DFT results

Within GGA-PBEsol, neutral Si on the Ge site in Pt2GeSi (Pmma) (supercell size: 32 atoms, reference: pure elements) is found to have an E_form of -0.62 eV. Within PET-OMat-S (machine-learned potential), a neutral Ge self-interstitial in GST-124 (GeSb2Te4) (R3m) (supercell size: 28 atoms, reference: pure elements) (remark: doubtful: it includes the strain energy of another functional's geometry) is found to have an E_form of 1.31 eV. Neutral Fe on the Pt site in PtCoFe6 (R-3m) (supercell size: 32 atoms, reference: pure elements) was studied in GGA-PBEsol, where its E_form equals 0.18 eV. Within PET-OMAD-S (machine-learned potential), neutral Al on the Hf site in hafnium trialuminide (HfAl3) (C2/m) (Hf-rich environment, 32 atoms per supercell) is found to have an E_form of 2.59 eV. The neutral Si vacancy (site 2 of 3) in GeSi3O8 (Pmmm) (supercell size: 36 atoms, reference: pure elements) was studied in MACE-MPA-0+D3(BJ) (machine-learned potential), where its E_form equals 13.94 eV. The neutral Sr vacancy (site 1 of 2) in Sr3Nb2TiO9 (P-3m1) (supercell size: 30 atoms, reference: pure elements) was studied in SevenNet-0 (machine-learned potential), where its E_form equals 2.83 eV. A neutral W-on-Mo antisite (next to 4 Nb and 4 W) in Nb2W3Mo2 (R3m) (28-atom cell, from the pure elements) was studied in GGA-PBEsol, where its E_form equals 0.08 eV. A neutral Sb vacancy in BiSbN2F2 (C2/c) (24-atom cell, from the pure elements) was studied in LDA (remark: doubtful: it includes the strain energy of another functional's geometry), where its E_form equals 8.30 eV. A neutral O vacancy (site 4 of 4) in AgInPt3O8 (R3m) (26-atom cell, from the pure elements) was studied in LAK (remark: doubtful: it includes the strain energy of another functional's geometry), where its E_form equals 1.90 eV. A neutral O self-interstitial in silicon dioxide (SiO2) (C2) (O-rich environment, 24 atoms per supercell) was studied in r²SCAN (remark: doubtful: it includes the strain energy of another functional's geometry), where its E_form equals 1.65 eV. The neutral Al vacancy (next to 4 As) in Al5PAs4 (I-4) (supercell size: 30 atoms, reference: pure elements) was studied in PET-OMat-S (machine-learned potential), where its E_form equals 4.15 eV. Neutral Ni on the As site in nickeline (nickel monoarsenide) (P6_3/mmc) (Ni-rich environment, 32 atoms per supercell) was studied in r²SCAN (remark: doubtful: it includes the strain energy of another functional's geometry), where its E_form equals 0.85 eV. Within SevenNet-l3i5 (machine-learned potential), a neutral Sb self-interstitial in In6SbAs4P (Cm) (supercell size: 36 atoms, reference: pure elements) is found to have an E_form of 2.13 eV. The neutral In vacancy (site 4 of 4) in In2GaAs2Sb (P3m1) (supercell size: 36 atoms, reference: pure elements) was studied in r²SCAN (remark: doubtful: it includes the strain energy of another functional's geometry), where its E_form equals 1.83 eV. Within r²SCAN, the neutral W vacancy in 2H-tungsten disulphide (P6_3/mmc) (S-rich environment, 24 atoms per supercell) (remark: doubtful: it includes the strain energy of another functional's geometry) is found to have an E_form of 3.76 eV. Within SCAN, neutral Ge on the Zr site (site 2 of 2) in Zr2SiGeO8 (C2) (supercell size: 24 atoms, reference: pure elements) (remark: doubtful: it includes the strain energy of another functional's geometry) is found to have an E_form of 8.27 eV. Within GGA-PBE, a neutral Mn-on-Te antisite (next to 3 Mn and 3 Zn) in Mn2ZnTe3 (P-3m1) (24-atom cell, from the pure elements) (remark: doubtful: it includes the strain energy of another functional's geometry) is found to have an E_form of 1.87 eV. Within rVV10, the neutral S vacancy (next to 2 Ge and 1 Sn) in SnGeSSe (Pm) (supercell size: 32 atoms, reference: pure elements) is found to have an E_form of 2.36 eV. Within MACE-MPA-0 (machine-learned potential), a neutral Ge vacancy (site 2 of 5) in Ge5Si3 (P3m1) (32-atom cell, Si-rich) is found to have an E_form of 2.52 eV. Within GGA-PBE, neutral P on the In site in InBP2 (R3m) (supercell size: 28 atoms, reference: pure elements) (remark: doubtful: it includes the strain energy of another functional's geometry) is found to have an E_form of -0.75 eV. Neutral Ge on the Sn site in SnGeO4 (Cmmm) (supercell size: 24 atoms, reference: pure elements) was studied in PET-OMAD-S+D3(BJ) (machine-learned potential), where its E_form equals 0.13 eV. Within SCAN, neutral Sn on the Pt site in SnPtS4 (Imma) (supercell size: 24 atoms, reference: pure elements) (remark: doubtful: it includes the strain energy of another functional's geometry) is found to have an E_form of 0.19 eV. Neutral Zn on the Pd site in L10 PdZn (Zn-rich environment, 32 atoms per supercell) was studied in GGA-PBEsol, where its E_form equals 0.17 eV. Within r²SCAN, a neutral Sn vacancy (site 1 of 2) in CuInSn2P4 (I-4) (32-atom cell, from the pure elements) (remark: doubtful: it includes the strain energy of another functional's geometry) is found to have an E_form of 3.81 eV. The neutral As vacancy (next to 1 Al and 3 B) in BAl3P2As2 (P3m1) (supercell size: 32 atoms, reference: pure elements) was studied in SevenNet-l3i5 (machine-learned potential), where its E_form equals 1.11 eV. Within GGA-PBEsol, the neutral Sn vacancy in Al3Sn (I4/mmm) (Al-rich environment, 32 atoms per supercell) (remark: doubtful) is found to have an E_form of 0.63 eV. A neutral B self-interstitial in dinickel boride (Ni2B) (I4/mcm) (Ni-rich environment, 24 atoms per supercell) was studied in optB86b-vdW (remark: doubtful: it includes the strain energy of another functional's geometry), where its E_form equals 3.32 eV. The neutral C vacancy in GeSiCSn (P6_3mc) (supercell size: 32 atoms, reference: pure elements) was studied in MS2 (remark: doubtful: it includes the strain energy of another functional's geometry), where its E_form equals 0.13 eV. A neutral O vacancy (next to 2 Ge and 1 Si) in SiGeO4 (Cmmm) (24-atom cell, from the pure elements) was studied in GGA-PBE, where its E_form equals 4.38 eV. A neutral O vacancy (site 4 of 4) in Mg4GeSiO8 (P3m1) (28-atom cell, from the pure elements) was studied in SCAN (remark: doubtful: it includes the strain energy of another functional's geometry), where its E_form equals 4.56 eV. Neutral Se on the Sn site in stannite Cu2HgSnSe4 (I-42m) (supercell size: 32 atoms, reference: pure elements) was studied in LAK (remark: doubtful: it includes the strain energy of another functional's geometry), where its E_form equals 2.50 eV. The neutral Li vacancy in LiCaSb (P4/nmm) (+1% biaxial strain in the (001) plane of the ordered structure, 24-atom supercell, referenced to the pure elements) was studied in GGA-PBE (remark: doubtful: it includes the strain energy of another functional's geometry), where its E_form equals 1.44 eV.